Calculated properties

We ran DFT (PBE) on HfNb in Cmmm and found that its volume per atom is 19.9 Å³/atom. We ran PBE+D3(BJ) on monoclinic Zr2TiSnS8 in P2/m (+1.5% uniaxial strain along [100]) and found that its longest Ti–X distance (X = first-shell neighbor) is 2.486 Å and its mean transverse strain ε_trans is -0.325 %. When ZrTi3O8 in C2/m (+2% biaxial strain in the (001) plane) is calculated with PET-MAD-S 1.6 (machine-learned potential), the elastic strain energy is 8.515 meV per atom and the average in-plane stress (tensile positive) is 6.290 GPa. When trigonal K2Sb2ZrS6 in P-3 is calculated with MACE-MPA-0 (machine-learned potential), the second-order elastic constant C44 is 8.00 GPa. When trigonal CsKBr2 in P-3m1 (+1.5% biaxial strain in the (0001) plane) is calculated with DFT (PBE) (remark: without LO-TO splitting), the top zone-centre optical mode is 113 cm-1. When orthorhombic NaLaZr2O6 in Imm2 is calculated with HSE06@PBE, the calculated E_g is 5.60 eV. We ran GFN1-xTB (tight binding) on monoclinic Al3P2As in Cc and found that its B_0 is 70 GPa. When Ti6O in P-31m is calculated with DFT-LDA, the DOS near E_F (about ±0.2 eV) is 0.766 states/eV per atom. When MnVO4 in P21/c (+0.8% biaxial strain in the (010) plane) is calculated with WC, the magnetization M is 0.67 μB per atom. We ran PET-OMAD-S (machine-learned potential) on rhombohedral MgHgS2 in R3m (-3.6% biaxial strain in the (0001) plane, other dimensions held) and found that its elastic strain energy is 27.32 meV per atom and its average in-plane stress (tensile positive) is -5.465 GPa. We ran MACE-MPA-0 (machine-learned potential) on rhombohedral InGaAl2O6 in R3 (-1% biaxial strain in the (10-10) plane) and found that its volume per atom is 9.9 Å³/atom. When monoclinic MnFePd3Co3 in P2/m (+4.5% biaxial strain in the (010) plane) is calculated with AM05, the DOS near E_F (about ±0.2 eV) is 0.954 states/eV per atom, the spin polarisation near the Fermi level is -61.14 % and the maximum local spin moment is 3.481 μB. We ran DFT (PBEsol) on CoFe2 in Fmmm and found that its magnetization M is 2.28 μB per atom. We ran PET-OMat-S (machine-learned potential) on orthorhombic Au2InAs in Pmn21 (remark: without LO-TO splitting) and found that its top zone-centre optical mode is 166 cm-1. Experimentally, Pt (Fm-3m) has a bulk modulus of 278.3 GPa (300 K). When platinum is calculated with DFT (PBE), the B_0 is 252 GPa. When orthorhombic NiCdGa4Bi4 in C222 is calculated with r2SCAN meta-GGA, the DOS near E_F (about ±0.2 eV) is 0.481 states/eV per atom.